First-principles data

VNbCN (P3m1, trigonal) by DFT-LDA -> density of states within about 0.2 eV of the Fermi energy 0.507 states/eV per atom, average band velocity magnitude at EF 3.680 10⁵ m/s